DFT results

[r2SCAN+D3(BJ)] CaSiF6 in Fm-3m, neutral Si vacancy, 32-atom cell, from the pure elements (remark: doubtful: it includes the strain energy of another functional's geometry): defect formation energy = 22.51 eV
[PET-OMat-S (machine-learned potential)] rhombohedral Mo3S3Br in R-3, neutral vacancy on the S sublattice (VS), relative to the pure elements, supercell of 28 atoms: defect formation energy = 3.03 eV
[MS-PBEl] tetragonal Pb7S5Se2 in I4/mmm, neutral Pb on the Se site (PbSe), relative to the pure elements, supercell of 28 atoms (remark: doubtful: it includes the strain energy of another functional's geometry): defect formation energy = 2.07 eV
[r2SCAN+SOC] Hf5Ti3C8 in P1, neutral Ti vacancy (site 1 of 3), 48-atom cell, from the pure elements (remark: doubtful: it includes the strain energy of another functional's geometry): defect formation energy = 9.59 eV
[rVV10] hexagonal Pd6YCa in P-6m2, neutral vacancy on the Pd sublattice (VPd) (site 2 of 2), relative to the pure elements, supercell of 24 atoms (remark: doubtful: it includes the strain energy of another functional's geometry): defect formation energy = 0.99 eV
[r²SCAN] Pb3Zr2TiO9 in P3m1, neutral O vacancy (next to 1 Ti), 30-atom cell, from the pure elements: defect formation energy = 5.14 eV
[MACE-MPA-0 (machine-learned potential)] rhombohedral Au3Ba2 in R-3m, neutral interstitial O atom (O_{i}), 35-atom supercell, Au-rich conditions: defect formation energy = -3.45 eV
[PBEsol] YNiAl4 in P21/m, neutral Y vacancy, 24-atom cell, from the pure elements: defect formation energy = 3.39 eV
[HSE06] orthorhombic Pt2MoSiGe2 in Pmc2_1, neutral interstitial C atom (C_{i}), relative to the pure elements, supercell of 24 atoms (remark: doubtful: it includes the strain energy of another functional's geometry): defect formation energy = 2.51 eV
[mBEEF] tetragonal In2Se5 in I4/m, neutral vacancy on the Se sublattice (VSe) (4-fold site), 28-atom supercell, In-rich conditions (remark: doubtful: it includes the strain energy of another functional's geometry): defect formation energy = 1.25 eV
[HSE06] La2YPt2 in P4/mbm, neutral Y vacancy, 30-atom cell, from the pure elements (remark: doubtful: it includes the strain energy of another functional's geometry): defect formation energy = 1.03 eV
[r²SCAN] RuTlTeO6 in P312, neutral O vacancy, 27-atom cell, from the pure elements (remark: doubtful: it includes the strain energy of another functional's geometry): defect formation energy = 2.20 eV
[r²SCAN] tetragonal BiSn2Pd9 in P4/mmm, neutral Sn on the Pd site (SnPd) (site 3 of 4), relative to the pure elements, supercell of 24 atoms: defect formation energy = 1.90 eV
[r2SCAN+D3(BJ)] monoclinic digallium pentatelluride in C2/m, neutral vacancy on the Te sublattice (VTe) (4-fold site), 35-atom supercell, Te-rich conditions: defect formation energy = 1.63 eV
[r2SCAN+rVV10] In2GaAl3As6 in P3m1, neutral As interstitial, 36-atom cell, from the pure elements (remark: doubtful: it includes the strain energy of another functional's geometry): defect formation energy = 3.03 eV
[r2SCAN+SOC] tetragonal Al8CoHf2 in P4/mmm, neutral vacancy on the Al sublattice (VAl) (site 1 of 3), relative to the pure elements, supercell of 33 atoms (remark: doubtful: it includes the strain energy of another functional's geometry): defect formation energy = 1.34 eV